First-principles data

formula & system & method & remark & result \\
\hline
InP & Ti$_{\mathrm{In}}$ center, lowest-energy configuration for each charge state & r²SCAN & - & relaxation volume (charge +1, Fermi level at the valence band top) -6.1 Å³; relaxation volume (charge +1, Fermi level at the conduction band bottom) 7.6 Å³; slope of the formation energy with tensile biaxial strain in the (001) plane (charge +1, Fermi level at the valence band top) 24 meV/%; slope of the formation energy with tensile strain under uniaxial stress along [110] (charge +1, Fermi level at the valence band top) 12 meV/% \\
Ge–O scission in SiGe oxide by F⁻(aq) (cluster model: GeF$_3$-OSiH$_3$) & with 3 extra explicit water molecules and 1 M etchant, via an associative route other than the lowest route identified & ωB97M-V/SMD//B3LYP-D4 & this method missed its lab check; rough, as a constrained structure stands in for a saddle & Gibbs energy barrier at 25 °C (largest rise from the reactants or any minimum reached first) 41.2 kJ/mol \\
monoclinic Ga$_2$O$_3$ & W$_{\mathrm{Ga}}$ center, charge +2, spin 1/2, on the Ga site with 6 O at a mean 2.00 Å, about Cs symmetry, nucleus: Ga with 4 O at 1.81 to 1.93 Å, 3.4 Å from the atom with the most spin & HSE06 & - & quadrupole coupling eQVzz/h of ⁶⁹Ga 33.2 MHz; field-gradient asymmetry η 0.08; net spin on the atom (in its Voronoi cell) 0.000 electrons \\
amorphous Ga-Zn oxide (Ga:Zn = 1:2) & O atom (bonded to 4 Zn; 3.66 Å from the defect) at interstitial H (charge +1; as a hydroxyl; nearest metals Zn at 2.5 Å, Zn at 2.7 Å, Zn at 2.8 Å, Ga at 2.8 Å and Ga at 3.1 Å) & r²SCAN & not checked against measurements; a learned potential made the glass; includes a lasting rearrangement of the glass; without the cell's charged background, about 0.2 eV higher per unit of positive charge; with the core hole its sign may differ & initial-state O 1s binding-energy shift (relative to its element's mean in the defect-free film) -0.37 eV; initial-state O 1s binding-energy shift (relative to the same atom without the defect) 0.11 eV \\